First-principles data

Ga2Se5 in I4/m, temperature: 900, bands: hse06, carriers: holes, doping: 19; r2SCAN's bands fitted to HSE06's (with spin-orbit coupling); electronic band gap used (HSE06 hybrid functional, spin-orbit effects included): 2.33 eV
Au3VTe4 in P-43m, #215; HSE06 hybrid DFT; calculated VBM–CBM gap: 0.9 eV
Zr5Ge3 in P63/mcm; r2SCAN meta-GGA; density: 7.05 g/cm3; formation energy ΔEcp relative to the most competing phases: -13 meV/atom; cohesive energy (E_coh): 5.89 eV per atom; DOS at EF: 0.42 per eV per atom [lab value: density = 7.29 g/cm³ (Mn5Si3 type, x-ray density)]
Cu3Hg2Ga3Ge4Te16 in P-4, #81; derived from AMSET without the carriers' screening of phonons (r2SCAN's bands fitted to HSE06's, with spin-orbit coupling), and from the phonons' Boltzmann equation (r2SCAN); peak n-type ZT at 600 K with the lattice thermal conductivity scaled from 300 K: 0.81